Simulation summary

InPrBa₂Te₅ in No. 36 by HSE06 hybrid DFT (remark: 4f levels left out) => calculated direct gap Eg^dir 1.31 eV
α-LiSiON by HSE06 hybrid DFT => calculated direct gap Eg^dir 7.20 eV
cadmium cobaltite spinel by HSE06 hybrid DFT => calculated direct gap Eg^dir 3.87 eV
Sn₃Mg₂O₈ in No. 186 by HSE06 hybrid DFT => calculated direct gap Eg^dir 3.96 eV
Sr₃GeO₅ in No. 108 by HSE06 hybrid DFT => calculated direct gap Eg^dir 4.47 eV
wurtzite ZnO in P63mc by HSE06 hybrid DFT => calculated direct gap Eg^dir 2.53 eV [expt.: band gap = 3.37 eV (wurtzite)]
strontium metavanadate in No. 60 by HSE06 hybrid DFT => calculated direct gap Eg^dir 3.53 eV
In₂Se₂S in No. 109 by HSE06 hybrid DFT => calculated direct gap Eg^dir 2.35 eV
Cu2ZnMn3O8 in P4332 by r2SCAN+U => calculated direct gap Eg^dir 0.54 eV
K4Na2TeO6 in P21/c by HSE06 hybrid DFT => calculated direct gap Eg^dir 4.25 eV
GaInAg₂O₄ in No. 164 by r2SCANh => calculated direct gap Eg^dir 2.58 eV, calculated fundamental gap including spin–orbit effects 1.62 eV, ρ 7.28 g/cc, formation energy with respect to competing phases 50 meV/atom
In2TeS5 in P1 by HSE06 hybrid DFT => calculated direct gap Eg^dir 2.72 eV
ZrSr₄O₆ in No. 167 by HSE06 hybrid DFT => calculated direct gap Eg^dir 5.22 eV
BaGe2P2 in P42mc by HSE06 hybrid DFT => calculated direct gap Eg^dir 1.35 eV
half-Heusler NiLuSb in No. 216 by HSE06 hybrid DFT => calculated direct gap Eg^dir 1.47 eV
Na2ZnV2O7 in P-421m by HSE06 hybrid DFT => calculated direct gap Eg^dir 5.07 eV, ρ 3.06 g/cc, formation energy with respect to competing phases 6 meV/atom
CdMg₄S₅ in No. 160 by HSE06 hybrid DFT => calculated direct gap Eg^dir 3.34 eV, ρ 2.64 g/cc, formation energy with respect to competing phases 22 meV/atom
Sr6YSc(BO3)6 in R-3 by HSE06 hybrid DFT => calculated direct gap Eg^dir 6.61 eV, calculated fundamental gap including spin–orbit effects 6.55 eV
GeSiS₄ in No. 82 by HSE06 hybrid DFT => calculated direct gap Eg^dir 3.79 eV
AgAsO₂ in No. 61 by HSE06 hybrid DFT => calculated direct gap Eg^dir 3.19 eV, calculated fundamental gap including spin–orbit effects 3.15 eV
AlSbCl₈ in No. 63 by HSE06 hybrid DFT => calculated direct gap Eg^dir 2.52 eV, calculated fundamental gap including spin–orbit effects 2.52 eV
BeY₂CaO₅ in No. 33 by HSE06 hybrid DFT => calculated direct gap Eg^dir 5.76 eV
gamma-YPS by HSE06 hybrid DFT => calculated direct gap Eg^dir 6.80 eV
magnesium metastannate in No. 62 by HSE06 hybrid DFT => calculated direct gap Eg^dir 4.08 eV, calculated fundamental gap including spin–orbit effects 4.07 eV, ρ 5.81 g/cc, formation energy with respect to competing phases 82 meV/atom [expt.: MgSnO3 (phase not stated): optical gap = 3.38 eV (film, direct allowed, spray-deposited from 1:1 Mg:Sn solution, annealed at 500 C, Tauc plot)]
Mg2TeO5 in C2/c by HSE06 hybrid DFT => calculated direct gap Eg^dir 4.69 eV, calculated fundamental gap including spin–orbit effects 4.54 eV, ρ 4.81 g/cc, formation energy with respect to competing phases 10 meV/atom
MoCu₆O₈ in No. 200 by HSE06 hybrid DFT => calculated direct gap Eg^dir 2.76 eV
Tl2GeS3 in P-1 by HSE06 hybrid DFT => calculated direct gap Eg^dir 2.88 eV, ρ 5.44 g/cc, formation energy with respect to competing phases -6 meV/atom [expt.: density = 5.66 g/cm³ (triclinic, directly measured density)]
Rb2Cu2SnTe4 in Fmm2 by HSE06 hybrid DFT => calculated direct gap Eg^dir 0.99 eV
ordered inverse spinel magnesium gallium oxide in No. 91 by HSE06 hybrid DFT => calculated direct gap Eg^dir 4.90 eV, calculated fundamental gap including spin–orbit effects 4.76 eV
Ga₃LaSrO₇ in No. 35 by HSE06 hybrid DFT => calculated direct gap Eg^dir 5.04 eV
InGeS₃ in No. 148 by HSE06 hybrid DFT => calculated direct gap Eg^dir 2.71 eV
K3TbCl6 in P21/c by HSE06 hybrid DFT (remark: 4f levels left out) => calculated direct gap Eg^dir 6.87 eV